Computed values

At the PBEsol+DMFT level, the (11-20) surface of MnFe4Co in P3m1 (3.6 Å film) (remark: doubtful: the cells may differ in a second way, such as a distortion that only some of them made, so their differences needn't come from the stated change) shows a largest screened d-shell local moment in the paramagnetic phase of 1.776 Bohr magnetons.

At the PBEsol+DMFT level, Co substituting for Rh in InRhF6 in R-3 (1 in 4) shows a largest screened d-shell local moment in the paramagnetic phase of 2.856 Bohr magnetons and a largest unscreened (instantaneous) d-shell local moment of 2.879 Bohr magnetons.

Experimentally, undoped SrHfO3 (cubic perovskite, Pm-3m) has a band gap of 6.1 eV. According to HSE06, vanadium replacing Hf in SrHfO3 (strontium hafnium oxide) in R-3c, No. 167 (on 1 of 6 sublattice sites) (remark: doubtful) has a calculated maximum gap around the Fermi energy of 2.641 eV.

At the HSE06 level, ordered Ta0.25Nb0.75B in Pm-3m, No. 221 shows an E_f of -0.7 eV/atom.

According to WC, the (001) surface of MgY2F8 in C2/m (4.3 Å film) has an ionisation energy of 9.2 eV.

According to r2SCAN+rVV10, a neutral Ti-on-Ta antisite (3-fold site) in Ti3Ta3C4Si2 in P-3m1 (48-atom cell, from the pure elements) (remark: doubtful: it includes the strain energy of another functional's geometry) has an energy of formation of -0.8 eV.

At the HSE06 level, the (11-20) surface plane of La2CoRhO6 (lanthanum cobalt rhodium oxide) in R-3, No. 148 (11.2 Å thick film) shows an ionisation energy of 5.9 eV.

According to r2SCAN, intermetallic MgMo2Ni2Rh in I4mm, No. 107 (remark: doubtful) has a ΔH_mix relative to MgMo2Rh3 (P4/mmm) and MgMo2Ni3 (P4/mmm) of 5.278 meV per atom.

At the optPBE-vdW level, In replacing Cd in ordered Cd0.25Hg0.75S0.25Te0.75 in R3m, No. 160 (on 1 of 4 sublattice sites) (remark: doubtful: it includes the strain energy of another functional's geometry) shows a substitution energy E_sub of 0.4 eV.

According to HSE12s, a neutral In interstitial in In2S (indium sulfide) in R-3m, No. 166 (24-atom supercell) has a density of states N(E) averaged over approximately EF ± 0.4 eV of 0.274 states/eV per atom.

At the HSE06 level, Cs3KV4N8 in P-4m2 shows a calculated density of 4.455 g/cc, an average nearest-neighbour interatomic distance of 2.187 angstrom, a lattice constant a of 5.835 angstrom, a unit-cell parameter c of 8.251 angstrom, an average nearest-neighbor distance around Cs (CN = 20) of 3.485 angstrom and an average nearest-neighbor distance around K (CN = 20) of 3.471 angstrom.

According to vdW-DF-C09, a (001) film of RuFeIr3 (about 10 Å thick (on the ordered crystal's own axes), with Co for the outermost Ir) has a density of states N(E) averaged over approximately EF ± 0.2 eV of 1.449 states/eV per atom, a spin polarisation in the vicinity of the Fermi level of -3.72 % and a largest atomic spin magnetic moment of 1.837 Bohr magnetons.